{"formula": "Al self-diffusion along the coincidence interface of Al(111) with Al2-terminated α-Al2O3(0001)", "case": "3:1 coincidence cell, rotation angle 30°, Al2O3 strained by 2.8% and 2.8%", "xc": "r²SCAN", "remark": "this method missed its lab check; an idealized interface; the interface's composition is only metastable; a lower structure of the clean boundary exists", "aluminum vacancy formation energy [eV]": 0.81, "formation energy E_f of the Al self-interstitial defect [eV]": 2.35}